triclinic Al7BiIn24N32 (P1) | HSEsol | net magnetization 0.00 μB per atom
orthorhombic MgRh3(101) surface (Imm2) | PBEsol | E_surf 2.05 J/m²
orthorhombic Ge4Th2Zr3 (Pnma) | r2SCAN | net magnetization 0.00 μB per atom
Ti6SnBi (Amm2) | r2SCAN | density 6.88 g/cm^3 | formation energy with respect to competing phases 23 meV atom⁻¹ | E_coh 4.45 eV atom⁻¹ | electronic DOS g(EF) 0.51 per eV per atom
CrSi2-type Ge2Nb(22-43) surface | r2SCAN | workfunction 4.38 eV
K2NiF4-type Ca2O4Si (I4/mmm) | r²SCAN+U | net magnetization 0.00 μB per atom
HgIn2O4 (Fd-3m), (311) surface | r2SCAN (remark: may be polar) | E_surf 1.16 J/m²
rhombohedral C6H9AsO6 (R3c) | r2SCAN | net magnetization 0.00 μB per atom
tetragonal BeCd4Te5 (I-4) | a fit to the RPA's screening (on r²SCAN's bands) | screening parameter 1.14 Å⁻¹
triclinic Ni7PdSi8 (P-1), cobalt interstitial | r2SCAN | change in total cell magnetisation on addition of one cobalt atom 0.00 Bohr magnetons
tetragonal As4Ge2HgZn(100) surface (I-4) | r2SCAN | E_surf 0.61 J/m²
6H-CSi (P63mc), temperature: 300, carriers: electrons, doping: 19 | r²SCAN's bands with HSE06's correction to the gap (without spin-orbit coupling) | theoretical energy gap Eg of the underlying band structure 2.92 eV